Calculated properties

1. Mg₂PtO₄ in #65: r²SCAN (remark: doubtful) mean electron effective mass 0.74 electron masses